Computed values

Formula & Case & Functional & Remark & Mean static electronic polarizability [Å³] \\
\hline
gaseous InMe2(GeH3) & name: (germyl)dimethylindium & ωB97M-V without VV10//ωB97X-D3(BJ) & not checked against measurements & 15.3 \\
gaseous CFBr2I & name: dibromofluoroiodomethane & ωB97M-V without VV10//ωB97X-D3(BJ) & not checked against measurements & 13.6 \\
gaseous BFI2 & name: fluorodiiodoborane & ωB97M-V without VV10//ωB97X-D3(BJ) & not checked against measurements & 12.4 \\
gaseous AgCl(NH3) & name: amminechlorosilver & ωB97M-V without VV10//ωB97X-D3(BJ) & not checked against measurements & 8.18 \\
gaseous RuMe(CO)2 & name: dicarbonyl(methyl)ruthenium & ωB97M-V without VV10//ωB97X-D3(BJ) & not checked against measurements & 12.2 \\
gaseous SbO(OH)2 & name: dihydroxooxoantimony & ωB97M-V without VV10//ωB97X-D3(BJ) & not checked against measurements & 7.78 \\
gaseous IrCl(NH2) & name: amidochloroiridium & ωB97M-V without VV10//ωB97X-D3(BJ) & not checked against measurements; a ground state's spin is unsure & 9.97 \\
gaseous TiCl3(OSiMe3) & name: trichloro(trimethylsiloxo)titanium & ωB97M-V without VV10//ωB97X-D3(BJ) & not checked against measurements & 21.3 \\
gaseous Sn(CH2tBu)Cl3 & name: trichloro(neopentyl)tin & ωB97M-V without VV10//ωB97X-D3(BJ) & not checked against measurements & 21.1 \\
gaseous Mn2(CO)10 & name: dimanganese decacarbonyl & ωB97M-V without VV10//ωB97X-D3(BJ) & not checked against measurements & 30.8 \\
gaseous HfF(NMe2)3 & name: tris(dimethylamido)fluorohafnium & ωB97M-V without VV10//ωB97X-D3(BJ) & not checked against measurements & 21.7 \\
gaseous Si(iBu)F3 & name: trifluoro(isobutyl)silane & ωB97M-V without VV10//ωB97X-D3(BJ) & not checked against measurements & 10.7 \\